First-principles data

| formula | space group | system | method | remark | result |
|---|---|---|---|---|---|
| Ni$_{2}$CuAl | I4/mmm | biaxial ε$_{∥}$ = -0.5%, (001) plane | PBEsol | - | average volume per atom 11.2 Å3/atom |
| NbWAu8 | Cmmm | - | PBEsol | - | θ$_{D}$^el 208.4 K |
| Ru$_{4}$GeSi$_{3}$ | R3 | at 2 GPa | HSE06 | - | computed smallest direct gap 0.810 eV |
| CsRb$_{3}$Tl$_{2}$Ag$_{2}$Te$_{4}$ | Pm | - | PBEsol | - | bulk modulus B 19 GPa |
| Cs$_{2}$HfBr$_{6}$ (cesium hafnium bromide) | P$\bar{3}$m1 | - | PBEsol | - | static relative permittivity 8.4 |
| CdZn$_{4}$SSe$_{4}$ | Imm2 | - | Stillinger-Weber (force field) | - | average volume per atom 23.2 Å3/atom |
| AlInGa2O6 | Cm | - | LDA | doubtful | direction-averaged hole mass m$_{h}$ (harmonic mean) 1.513 m_e |
| B$_{2}$NP | P$\bar{4}$m2 | - | PBEsol | - | isotropic shear modulus μ (Hill approximation) 214.5 GPa; Young's modulus (Voigt–Reuss–Hill average) 491.7 GPa; elastic stiffness c11 515.7 GPa; elastic stiffness c12 39.74 GPa; elastic stiffness c13 118.2 GPa |